First-principles data

At the DFT-PBEsol level, Ti3Mo2C2N3 in R3m, #160 (under 16 GPa) shows a volume of 9.3 Å³ per atom. According to PET-MAD-S 1.6 (machine-learned potential), Mg7Sn in Fm-3m (+2% biaxial strain in the (001) plane) has a volume of 23.2 Å³ per atom.